{"formula": "4H-germanium", "sg": "P6_3/mmc", "case": "at 6 GPa", "xc": "DFT (PBE)", "volumetric change [%]": -8.018}
{"formula": "ordered Ta0.25Nb0.75N", "sg": "R-3m", "case": "at 4 GPa", "xc": "DFT (PBE)", "volumetric change [%]": -1.242}